First-principles data

1. CH$_3$CHCH* → CH$_3$CCH* + H* on Ru(10$\bar{1}$5): harmonic transition-state theory on r2SCAN+rVV10//rev-vdW-DF2 (remark: the same calculation in rev-vdW-DF2 missed its lab check on barriers) log10 of the forward rate constant in s⁻¹ (200 °C) 12.2, log10 of the forward rate constant in s⁻¹ (300 °C) 12.3, log10 of the forward rate constant in s⁻¹ (400 °C) 12.5, log10 of the backward rate constant in s⁻¹ (300 °C, per site at unit coverages) 4.6
2. TiSi [Pnma, orthorhombic], self-supporting film (orientation (100), thickness 1.3 nm), [001] transport at 300 K, 16 atomic layers, two Ti-terminated surfaces with an as-cut outer Ti–Si interlayer distance of 0.86 Å: RPBE on rescaled r2SCAN geometries (remark: not checked against measurements; very sensitive to the Fermi level) ballistic conductance per width (Fermi level shifted by -0.2 eV) 5.61 G₀/nm, ballistic conductance per width (Fermi level shifted by -0.1 eV) 5.45 G₀/nm, ballistic conductance per width (Fermi level shifted by +0.1 eV) 4.72 G₀/nm, ballistic conductance per width (Fermi level shifted by +0.2 eV) 6.36 G₀/nm
3. non-crystalline In–Ga–Zn oxide with [In]:[Ga]:[Zn] = 1:2:1, O atom (of a hydroxyl; neighbours Ga at 1.87 Å (which has 4 O), Zn at 1.98 Å (4 O); H at 0.987 Å; 0.99 Å from the defect) at interstitial H (charge +1; as a hydroxyl; nearest metals Zn at 2.4 Å, Ga at 2.4 Å, In at 2.4 Å, Ga at 2.8 Å and In at 2.8 Å), spectral broadening 1 eV, measured ZnO peak used as the energy calibration standard: r2SCAN with a full core hole (remark: not checked against measurements; a learned potential made the glass) peak cross-section of the O K-edge absorption (1st of 2 peaks) 1.52 Mb, peak cross-section of the O K-edge absorption (2nd of 2 peaks) 0.68 Mb
4. wurtzite Al$_{0.67}$Sc$_{0.33}$N in which Mg replaces 6.25% of the cations and 2.08% of the N sites are left vacant for charge compensation, no applied stress, one SQS realization with cell contents Al$_{29}$Sc$_{16}$Mg$_3$N$_{47}$, uniformly poled (one domain): PBEsol (remark: the same calculation in r2SCAN+rVV10 missed its lab check) piezoelectric constant d33 39.1 pm/V, piezoelectric constant d31 -13.4 pm/V, piezoelectric constant d15 -2.9 pm/V, piezoelectric constant d33,f of a clamped film (along c) 18.20 pm/V
5. interstitial W inside the layer of free-standing Janus 2H-WSSe monolayer: dielectric-dependent range-separated hybrid r2SCAN (remark: the same atoms are lower as another defect; such values missed their lab check) transition level above valence band (+1/0) 0.44 eV, transition level below conduction band (+1/0) 2.32 eV, transition level relative to the vacuum level (+1/0) -5.68 eV
6. InGaZnO$_4$ in the amorphous state, Ga atom (neighbours O at 1.79, 1.84, 1.87 and 1.92 Å; nearest metal Ga at 3.16 Å; 2.33 Å from the defect) at interstitial H (charge +1; as a hydroxyl; nearest metals Ga at 2.3 Å, In at 2.7 Å, In at 2.8 Å, Ga at 2.8 Å and In at 3.0 Å): r2SCAN ΔSCF (remark: not checked against measurements; a learned potential made the glass; without the cell's charged background, about 0.2 eV higher per unit of positive charge) core-level Ga 2p binding-energy shift (relative to its element's mean in the defect-free film) 0.33 eV
7. beta-Si3N4 [P63/m], Si on N's site next to a vacancy of N, on the N site with 3 Si neighbours at a mean 1.73 Å and the N site with 3 Si neighbours at a mean 1.74 Å, net spin 1 μB at charge +1 and 0 μB at charge 0, in a metastable form at charge +1: r2SCAN (remark: this method missed its lab check) transition level above valence band (+1/0) 0.94 eV, transition level below conduction band (+1/0) 4.05 eV
8. rock-salt MgO, defect pair of a substitutional N impurity at the O site and a vacant Mg site, charge -2, spin 1/2, about C4v symmetry, nucleus: N with 5 Mg at 2.09 to 2.10 Å, part of the defect and with the most spin: DD-PBE0 on HSE06 geometries isotropic ¹⁴N hyperfine coupling a 22.3 MHz, axial ¹⁴N hyperfine coupling b (A∥ = a + 2b) 37.6 MHz, quadrupole coupling eQVzz/h of ¹⁴N 6.79 MHz, net spin on the atom (in its Voronoi cell) 0.857 electrons
9. adsorbed CH$_3$NCH$_2$CHN(CH$_2$)CH$_3$ on Co/Si-terminated CoSi(100): r2SCAN+rVV10//rev-vdW-DF2 (remark: the same calculation in rev-vdW-DF2 missed its lab check; the slab's lower magnetic state isn't used) formation energy (against CH4(g), NH3(g) and H2(g)) 4.67 eV
10. aqueous Zr–O cleavage reaction between NH$_2$OH (reacting at its O site) and Zr(OH)$_3$-OZr(OH)$_3$ (a molecular model of ZrO$_2$), with 3 more explicit water molecules and 1 mol dm⁻³ etchant, entering group attaches to the metal first, not the most favourable route found: PBE0-D3(BJ)/SMD//B3LYP-D4 (remark: this method missed its lab check; the metal has fewer neighbors than in many solids, so may react far more easily than its film; the metal may hold too few waters; ωB97M-V's barriers on metals are below measured ones; forms with a further bridge, which can be much lower, were left out) Gibbs energy barrier at 25 °C (largest rise from the reactants or any minimum reached first) 60.0 kJ/mol
11. an isolated pair of neutral Nb and Cs atoms, lowest electronic state found, relative to the separate atoms: scalar-relativistic CCSD(T) (remark: not checked against measurements) interaction energy (0.8 Å apart) 650.9 eV, interaction energy (0.9 Å apart) 420.3 eV, interaction energy (1 Å apart) 280.4 eV, interaction energy (1.1 Å apart) 189.8 eV, interaction energy (1.2 Å apart) 129.2 eV, interaction energy (1.3 Å apart) 89.01 eV
12. clean p(2×2)-reconstructed Ge(100) surface with asymmetric (buckled) dimers after uptake of 3.1 Cl atoms/nm², removal of one surface atom as GeCl2(g), A = 1.28 nm² per surface cell: rev-vdW-DF2//r2SCAN+rVV10 (remark: not checked against measurements; an upper bound) removal energy (at the easiest site found, with any ligands taken from the surface) 2.76 eV
13. hexagonal GaN, N self-interstitial, total magnetic moment 1 μB for q = 0 and 0 μB for q = -1: HSE06 + one-dimensional multiphonon theory (remark: other routes probably dominate; such values missed their lab check badly, and real capture can be far faster) direct multiphonon capture cross-section at 450 K (hole capture at charge -1) 2.2e-23 cm², direct multiphonon capture coefficient at 300 K (hole capture at charge -1) 2.4e-17 cm³/s, activation energy of the capture cross-section near 300 K (hole capture at charge -1) 0.11 eV
14. the gas-phase ion-pair formation e⁻ + AlCl2(NEtMe) → AlCl(NEtMe)⁺ (rearranged) + Cl⁻ + e⁻: ωB97M-V//ωB97X-D3(BJ) (remark: not checked against measurements) thermochemical threshold energy at 0 K 8.07 eV
15. surface dissociation Al(CH$_2$CHCH$_2$)(N(CH$_3$)$_2$)* → Al(CH$_2$CHCH$_2$)* + N(CH$_3$)$_2$* on RhAl(110) with Al/Rh termination: optB88-vdW//rev-vdW-DF2 (remark: the same calculation in rev-vdW-DF2 missed its lab check) activation barrier from the adsorbed reactant 0.92 eV
16. Si [Fd$\bar{3}$m, cubic], cleavage along a (100) plane doped with Ge at Si sites, germanium sheet concentration 1.69/nm², equivalent to 1 in every 4 primitive planar cells, neutral supercell, split at an interlayer distance of 1.36 Å: r2SCAN (remark: on a k-mesh that may miss the band edges) theoretical band gap (at a rigid opening of 0.25 Å) 0.49 eV, theoretical band gap (at a rigid opening of 0.45 Å) 0.09 eV, theoretical band gap (at a rigid opening of 0.58 Å) 0.00 eV, theoretical band gap (at a rigid opening of 0.65 Å) 0.00 eV, theoretical band gap (at a rigid opening of 0.9 Å) 0.00 eV, theoretical band gap (at a rigid opening of 1.4 Å) 0.00 eV
17. the aqueous conversion of [Cd(C3H3N2)(H2O)5]⁺ (octahedral, singlet, ligand bound by 1 ring N) to [Cd(C3H4N2)(OH)(H2O)3]⁺ (square pyramidal, singlet, ligand bound by 1 ring N, protonated at ring N), balanced by liquid water; ligand, in any protonation state: pyrazole: r2SCAN-D4/SMD//B3LYP-D4 with no outer waters (remark: not checked against measurements) standard Gibbs energy change at 25 °C 5.2 kJ/mol
18. fluorinated α-Al2O3(0001), with 10.2 F per nm², reaction Al* + 3 F* + H2(g) → Al vacancy + AlHF2(g) + HF(g) at a top Al atom (originally bonded to 3 F and 3 O), in a rebuilt form of the surface, 1.37 nm² cell: rev-vdW-DF2//r2SCAN+rVV10 (remark: r2SCAN+rVV10 missed its lab check on which materials etch; the starting site has a lower form; the surface has many rebuilt forms, and lower ones may exist) overall reaction energy per atom removed 5.54 eV
19. HCOOH adsorbed on α-cristobalite SiO2(101) with 4.9 F per nm², coverage 0.61 per nm², intact: ωB97M-V//r2SCAN+rVV10 (remark: not checked against measurements) adsorption energy (negative if bound) -0.46 eV
20. NiAl(110) with 1.1 F per nm² on its terrace, etch step *AlF2 + *F → AlF3(g) (the Al is an adatom, and takes F from the terrace), 0.92 nm² cell: r2SCAN+rVV10 (remark: another form of the site takes a further ligand with no barrier) zero-point correction to the activation barrier -0.01 eV, zero-point correction to the reaction energy (to the separated products) 0.00 eV
21. Σ13 (320)[001] symmetric tilt grain boundary in bcc Mo: r2SCAN shortest Mo-Mo distance 2.45 Å
22. aqueous cleavage of the Si-H bond of SiH(SiH3)2-H (a cluster model of silicon) by water (helped by F⁻), 3 additional explicit H₂O, etchant at 1 mol L⁻¹, associative reaction path: DLPNO-CCSD(T)/CBS//B3LYP-D4 plus ωB97M-V/SMD solvation (remark: this method missed its lab check; the change with temperature is unreliable) log10 of the Eyring rate per bond in s⁻¹ (80 °C, 1 mol/L of etchant) -8.0
23. HCN* → CN* + H* on the Si-terminated tetragonal WSi$_2$(112) surface: rev-vdW-DF2 (remark: this method missed its lab check; the surface itself rearranges) activation barrier from the adsorbed reactant 1.32 eV
24. Ga$_2$O$_3$(010) (β phase, hydroxylated, terminal OH 5.8/nm², bridging OH 5.8/nm²), band of the O-H stretch of OH bonded to Ga (4 modes per cell), A$_{cell}$ = 1.4 nm²: r2SCAN+rVV10 mean length of the stretching bonds 0.962 Å